Simulation summary

formula, case, theory, remark, "C 1s BE (vs. E_vac of the adsorbate-free surface, one-point calibration to experiment) [eV]"
"hydroxylated α-cristobalite SiO2(101) (single silanols, 4.9 OH/nm²)", "C atom (in C3H11AlNO3; bonded to 3 H and N; one of 3 alike) of the adsorbed product of the step O-AlH2(NMe3)* + O3 → O-AlH(NMe3)(OOOH)* (earlier: AlH3(NMe3) binds at O-H and loses H as H2), θ = 0.61 nm⁻²", HSE06 ΔSCF on r2SCAN+rVV10 geometries, "its lab check passed, but had no case like this; the product may have lower forms", 292.30
bare (0001) face of beta-Si3N4, "C atom (in C5HF6O2; bonded to 3 F and C; one of 2 alike) of reacted hexafluoroacetylacetone (enol) (split into C5HF6O2 (on N and Si) and H (on N)), θ = 0.67 nm⁻²", PBEsol ΔSCF on r2SCAN+rVV10 geometries, "its lab check passed, but had no case like this; the surface is metastable, as it has a lower form; other products may be lower", 297.01
hydroxyl-covered (0001) face of alpha-Al2O3 bearing 15.3 bridged OH groups per square nanometre, "C atom (in a molecule with no bond to the surface; bonded to N and 3 C; one of 2 alike) of intact adsorbed W(NtBu)2(NMe2)2, θ = 0.73 nm⁻²", HSE06 ΔSCF on r2SCAN+rVV10 geometries, "its lab check passed, but had no case like this", 290.44
"bare, unpassivated (-111) surface of the monoclinic polymorph of HfO2", "C atom (bonded to 2 C and 2 Co) of intact adsorbed dicobalt hexacarbonyl tert-butylacetylene, θ = 0.76 nm⁻²", HSE06 ΔSCF on r2SCAN+rVV10 geometries, "its lab check passed, but had no case like this; at best metastable, as a reacted form is lower; less sure, as electrons probably drifted into a level that the hole pulls down", 289.16